## ordered CeCl1.5Br1.5 in Pm
GGA-PBE results
lattice constant a: 7.681 Å
lattice constant b: 4.312 Å
lattice constant c: 7.976 Å
density: 4.472 g/cm³
mean distance to the nearest neighbour: 2.963 Å
β of the conventional cell: 118.3 °

## YHF in F-43m, at 8 GPa
GGA-PBE results
lattice constant a: 5.274 Å
density: 4.933 g/cm³
mean distance to the nearest neighbour: 2.284 Å
shortest distance from F to its first shell of neighbours: 2.284 Å
longest distance from F to its first shell of neighbours: 2.284 Å
change in volume: -7.301 %

## Ca2WN2 in C2/m, -1.5% biaxial strain in the (100) plane
GGA-PBE results
lattice constant a: 11.03 Å
lattice constant b: 5.091 Å
lattice constant c: 6.512 Å
density: 5.916 g/cm³
mean distance to the nearest neighbour: 2.121 Å
shortest distance from Ca to its first shell of neighbours: 2.372 Å

## osbornite (TiN)
GGA-PBEsol results
lattice constant a: 4.204 Å
density: 5.531 g/cm³
mean distance to the nearest neighbour: 2.102 Å
measured: a = 4.241 Å (powder, diffraction database), density = 5.42 g/cm³ (fcc, from lattice parameter)